DFT results

* Cs2PbGeCl6 (Pc, #7): r²SCAN ρ 3.75 g/cm^3, energy relative to competing phases 23 meV per atom, cohesive energy 3.22 eV/atom